Calculated properties

Ti6CN5 in R32 by DFT (r2SCAN) → mass per unit volume 5.157 g/cc, mean nearest-neighbour distance 2.150 Å, lattice parameter a 5.042 Å, c lattice constant 16.20 Å, mean distance between the titanium site and the 6 closest atoms 2.156 Å
Sc2InAuO6 in P-1 by DFT (r2SCAN) → mass per unit volume 7.029 g/cc, mean nearest-neighbour distance 2.031 Å, lattice parameter a 3.313 Å, b-axis lattice constant 5.334 Å, c lattice constant 6.817 Å, average nearest-neighbor distance around Sc (CN = 6) 2.176 Å